DFT results

Compound, Symmetry, System, Functional, Remark, Energy relative to the Cc order [meV/atom]
AlGaSSe2, "Cm, #8", "Cm chemical order, 57% hetero-pairs", rSCAN, doubtful: it includes the strain energy of another functional's geometry, -1.004